Calculated properties

Formula & Theory & Remark & log10(kd/s⁻¹) for desorption at 200 °C & log10(kd/s⁻¹) for desorption at 300 °C & log10(kd/s⁻¹) for desorption at 400 °C \\
\hline
CH2CCH2 adsorbed on Al-terminated NiAl(100) & detailed balance with unit sticking on r2SCAN+rVV10//rev-vdW-DF2 & the same calculation in rev-vdW-DF2 missed its lab check on binding energies & -14.4 & -8.9 & -5.0 \\